Calculated properties

Q: What does RPBE give for interstitial B at the Σ9 (221)[1-10] symmetric tilt grain boundary in CsCl-type NiAl (one B per 0.25 nm² of grain boundary, 0 K tensile test along the boundary normal without Poisson contraction, 56-site bicrystal, smallest width 4.0 Å, boundary separation 14 Å, strain referenced to the pristine bicrystal length, tensile positive) (remark: a lower structure of the boundary may exist)?
A: The normal stress (at 0% strain) is -5.7 GPa, the normal stress (at 3% strain) is 1.2 GPa, the normal stress (at 6% strain) is 6.6 GPa, the normal stress (at 9% strain) is 10.5 GPa, the normal stress (at 12% strain) is 12.9 GPa and the normal stress (at 15% strain) is 14.8 GPa.